Task: estimate the PBEsol result for Rb3NaAu2P2 (space group Pm).
Answer: formation energy per atom -0.4 eV atom⁻¹